According to r2SCAN+rVV10, a neutral S vacancy in InTi<sub>4</sub>N<sub>2</sub>S (P-6m2, No. 187) (32-atom simulation cell) has a density of states within about 0.4 eV of the Fermi energy of 0.547 states/eV per atom.
At the r2SCAN+SOC level, Pd substituting for Cu in Ti3WCu2 (P4/mmm) (6.25% Pd) shows a density of states within about 0.4 eV of the Fermi energy of 1.073 states/eV per atom.
According to GGA-PBEsol, a substitutional Se impurity at the Bi site (4-fold site) in Bi<sub>3</sub>IrO<sub>7</sub> (Cmcm, No. 63) (substitution level 1/12) (remark: doubtful: the cell's symmetry or starting geometry may have kept it from a lower structure) has a density of states within about 0.4 eV of the Fermi energy of 0.352 states/eV per atom.
According to r2SCAN+rVV10, a substitutional In impurity at the Mg site (site 1 of 3) in Ga<sub>2</sub>Mg<sub>6</sub>Sr (P4/mmm, No. 123) (substitution level 1/24) has a density of states within about 0.4 eV of the Fermi energy of 0.357 states/eV per atom.
At the r2SCAN+D4 level, a neutral Cu vacancy (7-fold site) in Ca3Cu7Zn2 (C2/m) (36-atom cell) shows a density of states within about 0.4 eV of the Fermi energy of 0.443 states/eV per atom.
At the GGA-PBEsol level, LiEuO2 (Pnma) shows a density of states within about 0.4 eV of the Fermi energy of 1.211 states/eV per atom, a spin polarisation near the Fermi level of 100 % and a highest spin magnetic moment among all atomic sites of 6.036 Bohr magnetons.
According to optB88-vdW, a neutral Pd vacancy (site 2 of 5) in Sc3Pd12Sn (P4/mmm) (32-atom cell) has a density of states within about 0.4 eV of the Fermi energy of 0.582 states/eV per atom.
At the GGA-PBEsol level, a substitutional Zn impurity at the Al site (next to 4 Co and 4 Ti) in Al<sub>4</sub>Co<sub>2</sub>TaTi (P4mm, No. 99) (6.25% Zn substitution) shows a density of states within about 0.4 eV of the Fermi energy of 0.710 states/eV per atom.
At the HSE level, a neutral Sn self-interstitial in SnCuBa (P6<sub>3</sub>/mmc, No. 194) (24-atom simulation cell) (remark: doubtful: a label or description may not fit the structure that was computed) shows a density of states within about 0.4 eV of the Fermi energy of 0.381 states/eV per atom.
At the r2SCAN+D3(BJ)-ATM level, a neutral Rh-on-Nb antisite (site 1 of 7) in Nb13Rh3 (Amm2) (32-atom cell) shows a density of states within about 0.4 eV of the Fermi energy of 0.800 states/eV per atom.
According to GGA-PBEsol, RuUSb (P-62m, No. 189) has a density of states within about 0.4 eV of the Fermi energy of 1.917 states/eV per atom, a spin polarisation near the Fermi level of 71.37 % and a highest spin magnetic moment among all atomic sites of 1.861 Bohr magnetons.
At the r²SCAN level, ZnY<sub>6</sub>Se<sub>5</sub> (C2/m, No. 12) shows a density of states within about 0.4 eV of the Fermi energy of 0.345 states/eV per atom.
According to HSE, a substitutional Ta impurity at the Nb site in RhNb<sub>3</sub> (Pm-3n, No. 223) (substitution level 1/24) has a density of states within about 0.4 eV of the Fermi energy of 0.553 states/eV per atom.
According to GGA-PBEsol, Ga<sub>2</sub>VO<sub>4</sub> (Imma, No. 74) has a density of states within about 0.4 eV of the Fermi energy of 0.359 states/eV per atom and a highest spin magnetic moment among all atomic sites of 1.936 Bohr magnetons.
At the LDA level, Cu3AsS4 (P-43m) shows a density of states within about 0.4 eV of the Fermi energy of 0.403 states/eV per atom.
According to LDA, Ir<sub>8</sub>BaP<sub>4</sub> (I4/m, No. 87) has a density of states within about 0.4 eV of the Fermi energy of 0.433 states/eV per atom.
According to rVV10, VW<sub>3</sub>S<sub>7</sub>Te (P3m1, No. 156) has a density of states within about 0.4 eV of the Fermi energy of 0.183 states/eV per atom, a spin polarisation near the Fermi level of -27.31 % and a highest spin magnetic moment among all atomic sites of 0.675 Bohr magnetons.
At the r2SCAN+D3(BJ)-ATM level, a substitutional Cd impurity at the Mg site (site 4 of 7) in SnYMg<sub>14</sub> (Amm2, No. 38) (substitution level 1/42) shows a density of states within about 0.4 eV of the Fermi energy of 0.431 states/eV per atom.
At the r2SCAN+SOC level, a neutral Ge vacancy in Sr<sub>5</sub>Ge<sub>2</sub>Sb (Fmmm, No. 69) (32-atom simulation cell) shows a density of states within about 0.4 eV of the Fermi energy of 0.393 states/eV per atom.
According to r²SCAN, Fe<sub>3</sub>HoBC (P6<sub>3</sub>/mmc, No. 194) has a density of states within about 0.4 eV of the Fermi energy of 1.056 states/eV per atom, a spin polarisation near the Fermi level of -72.31 %, a highest spin magnetic moment among all atomic sites of 3.491 Bohr magnetons and a ΔE<sub>mix</sub> vs. P6/mmm HoFe<sub>3</sub>B<sub>2</sub> and P6/mmm HoFe<sub>3</sub>C<sub>2</sub> of 18.86 meV/atom.
At the v2-sregTM level, the neutral N interstitial in Al<sub>11</sub>RuY (P-1, No. 2) (26-atom simulation cell) shows a density of states within about 0.4 eV of the Fermi energy of 0.373 states/eV per atom.
At the r²SCAN level, LaBa<sub>8</sub> (I4/mmm, No. 139) shows a density of states within about 0.4 eV of the Fermi energy of 1.778 states/eV per atom.
According to r²SCAN, a substitutional Hf impurity at the W site (site 2 of 2) in Pt<sub>3</sub>Mo<sub>7</sub>W<sub>2</sub> (Pm, No. 6) (substitution level 1/4) has a density of states within about 0.4 eV of the Fermi energy of 0.817 states/eV per atom.
According to HSE, a substitutional Al impurity at the Fe site in cubic strontium ferrate(IV) (substitution level 1/8) has a density of states within about 0.4 eV of the Fermi energy of 0.059 states/eV per atom, a net spin magnetic moment per cell of 27 Bohr magnetons and a highest spin magnetic moment among all atomic sites of 3.770 Bohr magnetons.